Computed values

With PET-OMat-S+D3(BJ) (machine-learned potential), we obtain for Se substituting for As (site 2 of 2) in In4Ga4As3Sb5 (space group P1) (1 in 6) a substitution energy of -0.3 eV.
Calculations on indium replacing magnesium (InMg) (14-fold site) in AgMg$_3$Ba$_4$ (space group P4/mmm) (1 in 12) with PET-MAD-S 1.6 (machine-learned potential) yield a substitution energy of -1.1 eV.